| Formula | Symmetry | Method | Result |
|---|---|---|---|
| Fe$_{4}$Ni$_{15}$Ir | P4/mmm | r2SCAN | minimum iron–nickel bond distance d$_{min}$ 2.48 angstrom; smallest nickel–nickel separation d$_{min}$ 2.48 angstrom; minimum nickel–iridium bond distance d$_{min}$ 2.50 angstrom |
| C$_{12}$H$_{12}$Br$_{4}$CuN$_{2}$ | P$\bar{1}$ | r²SCAN+rVV10 | minimum hydrogen–carbon bond distance d$_{min}$ 1.08 angstrom; minimum nitrogen–carbon bond distance d$_{min}$ 1.33 angstrom; smallest carbon–carbon separation d$_{min}$ 1.38 angstrom; minimum carbon–bromine bond distance d$_{min}$ 1.90 angstrom; minimum nitrogen–copper bond distance d$_{min}$ 1.96 angstrom; minimum copper–bromine bond distance d$_{min}$ 2.43 angstrom |
| Cs$_{2}$Li$_{2}$SiTe$_{4}$ | P$\bar{1}$ | r²SCAN+rVV10 | minimum silicon–tellurium bond distance d$_{min}$ 2.47 angstrom; minimum lithium–tellurium bond distance d$_{min}$ 2.71 angstrom; minimum cesium–tellurium bond distance d$_{min}$ 3.75 angstrom |
| HfZr$_{2}$Rh$_{4}$As$_{4}$ | Pm | r2SCAN | minimum rhodium–arsenic bond distance d$_{min}$ 2.43 angstrom; minimum zirconium–arsenic bond distance d$_{min}$ 2.68 angstrom; minimum hafnium–arsenic bond distance d$_{min}$ 2.80 angstrom |
| NbNi$_{2}$Zn$_{3}$ | P4/mmm | r2SCAN | minimum nickel–zinc bond distance d$_{min}$ 2.46 angstrom; minimum niobium–zinc bond distance d$_{min}$ 2.80 angstrom |
| CrRh | C2/m | r2SCAN | minimum chromium–rhodium bond distance d$_{min}$ 2.62 angstrom |
| La3PdSi3 | C2/m | r2SCAN | smallest silicon–silicon separation d$_{min}$ 2.38 angstrom; minimum palladium–silicon bond distance d$_{min}$ 2.54 angstrom; minimum lanthanum–silicon bond distance d$_{min}$ 3.05 angstrom |
| C$_{10}$H$_{8}$Er$_{2}$N$_{4}$O$_{14}$S | C2/c | r²SCAN+rVV10 | minimum erbium–oxygen bond distance d$_{min}$ 2.26 angstrom |